Calculated properties

HSE06 gives a Sb-on-Ir substitution (Sb_{Ir}) in B2 IrAl (Pm-3m) (sublattice concentration 1/16) a substitution energy E_sub of 6.0 eV.
r²SCAN predicts that Cu substituting for Au in AuAg2 (Fddd) (1 in 8) has a substitution energy E_sub of 0.5 eV.
PET-OMat-S (machine-learned potential) predicts that a Ga-on-Cd substitution (Ga_{Cd}) (site 2 of 2) in ordered Cd0.5Zn0.5O (P2) (sublattice concentration 1/6) has a substitution energy E_sub of -1.2 eV.
PET-OMat-S (machine-learned potential) gives an Au-on-Sn substitution (Au_{Sn}) in lead tin mercury telluride (PbSn2HgTe4) (Pmmm) (sublattice concentration 1/8) a substitution energy E_sub of 1.0 eV.
HSE06 predicts that a Zn-on-Al substitution (Zn_{Al}) (next to 2 As and 2 P) in Al3PAs2 (I-4m2) (sublattice concentration 1/15) (remark: doubtful: it includes the strain energy of another functional's geometry) has a substitution energy E_sub of 1.9 eV.
TM predicts that an In-on-Sn substitution (In_{Sn}) (site 3 of 3) in Pb5Sn3S4Se4 (Pmm2) (sublattice concentration 1/6) (remark: doubtful: it includes the strain energy of another functional's geometry) has a substitution energy E_sub of 0.2 eV.
HSE06 gives Sb substituting for S in Al2SSe2 (I41md) (1 in 6) (remark: doubtful: it includes the strain energy of another functional's geometry) a substitution energy E_sub of 2.5 eV.
LDA predicts that Hf substituting for Ta in 1T-TaS2 (P-3m1) (1 in 9) (remark: doubtful: it includes the strain energy of another functional's geometry) has a substitution energy E_sub of -1.3 eV.
PBEsol predicts that a P-on-C substitution (P_{C}) (next to 1 Cr and 5 Mo) in molybdenum chromium carbide (Mo5CrC6) (Imm2) (sublattice concentration 1/12) has a substitution energy E_sub of 0.5 eV.
rVV10 gives an As-on-S substitution (As_{S}) (site 2 of 6) in Mo3SnS6Se2 (P3m1) (sublattice concentration 1/18) a substitution energy E_sub of 1.6 eV.
r²SCAN gives a Zn-on-S substitution (Zn_{S}) in indium monosulfide (Pnnm) (sublattice concentration 1/16) a substitution energy E_sub of 3.8 eV.
SevenNet-l3i5 (machine-learned potential) predicts that S substituting for O (site 2 of 2) in LiC2HO2 (P-1) (1 in 16) has a substitution energy E_sub of 2.9 eV.
SG4 gives a Cd-on-Ag substitution (Cd_{Ag}) (next to 3 La and 6 Mg) in MgLaAg intermetallic (P31m) (sublattice concentration 1/9) a substitution energy E_sub of 0.1 eV.
PET-MAD-S 1.6 (machine-learned potential) gives In substituting for Al in cubic Laves phase LaAl2 (Fd-3m) (1 in 16) a substitution energy E_sub of -0.1 eV.
HSE06 gives an In-on-Si substitution (In_{Si}) (4-fold site) in CoPdGe2Si2 (R3m) (sublattice concentration 1/8) a substitution energy E_sub of 0.2 eV.
HSE06 predicts that an Au-on-Mg substitution (Au_{Mg}) in wolframite-type magnesium molybdate (P2/c) (sublattice concentration 1/4) (remark: doubtful: it includes the strain energy of another functional's geometry) has a substitution energy E_sub of 8.2 eV.
r²SCAN gives a Cd-on-Au substitution (Cd_{Au}) in potassium gold arsenide (K3Au3As2) (R-3m) (sublattice concentration 1/12) a substitution energy E_sub of 0.9 eV.
MACE-MPA-0 (machine-learned potential) gives a Ta-on-Nb substitution (Ta_{Nb}) in NbSi4C5 (P3m1) (sublattice concentration 1/7) a substitution energy E_sub of 0.1 eV.
PBEsol gives a Sc-on-Al substitution (Sc_{Al}) (site 1 of 2) in yttrium indium aluminum nitride (YInAl4N6) (Cm) (sublattice concentration 1/12) a substitution energy E_sub of 0.0 eV.
r2SCAN+SOC predicts that a Ca-on-Ag substitution (Ca_{Ag}) in L12 Pt3Ag (sublattice concentration 1/8) has a substitution energy E_sub of -2.2 eV.
PBEsol gives Ti substituting for Gd in GdNbO4 (C2/c) (1 in 4) a substitution energy E_sub of 3.5 eV.
SevenNet-l3i5 (machine-learned potential) predicts that a vanadium-on-Sn substitution in D019 Ti3Sn (sublattice concentration 1/6) has a substitution energy E_sub of 1.5 eV.
PET-OMAD-S (machine-learned potential) gives Al substituting for Hg (next to 4 Te) in Hg2Zn5Se2Te5 (P1) (1 in 4) a substitution energy E_sub of -0.5 eV.
optPBE-vdW predicts that a Nb-on-Zr substitution (Nb_{Zr}) (11-fold site) in Hf2Zr7 intermetallic (P-62m) (sublattice concentration 1/21) (remark: doubtful: it includes the strain energy of another functional's geometry) has a substitution energy E_sub of 0.4 eV.
PBEsol predicts that a Ni-on-Ti substitution (Ni_{Ti}) in rock salt titanium nitride (sublattice concentration 1/16) has a substitution energy E_sub of 5.0 eV.
MS-PBEl predicts that a Ta-on-Sc substitution (Ta_{Sc}) in barium scandium sulfide (BaSc2S3) (P-3m1) (sublattice concentration 1/8) has a substitution energy E_sub of 3.6 eV.
r²SCAN predicts that a Ga-on-Au substitution (Ga_{Au}) in Pt6AuSn intermetallic (P4/mmm) (sublattice concentration 1/4) has a substitution energy E_sub of -2.0 eV.
r²SCAN predicts that a Ru-on-Al substitution (Ru_{Al}) in Pt3Al intermetallic (I4/mcm) (sublattice concentration 1/8) has a substitution energy E_sub of 3.7 eV.
HSE06 gives a Nb-on-W substitution (Nb_{W}) (next to 6 V and 2 W) in V3W5 intermetallic (Im-3m) (sublattice concentration 1/20) a substitution energy E_sub of 0.3 eV.
r²SCAN gives As substituting for Se in TiSnS3Se (Imm2) (1 in 6) a substitution energy E_sub of 1.4 eV.
LDA predicts that a Pd-on-Al substitution (Pd_{Al}) in zinc aluminate spinel (Fd-3m) (sublattice concentration 1/8) (remark: doubtful: it includes the strain energy of another functional's geometry) has a substitution energy E_sub of 7.8 eV.
HSE06 gives a Fe-on-Cu substitution (Fe_{Cu}) in lanthanum copper oxide (La2Cu2O5) (Pbam) (sublattice concentration 1/8) (remark: doubtful: it includes the strain energy of another functional's geometry) a substitution energy E_sub of -5.7 eV.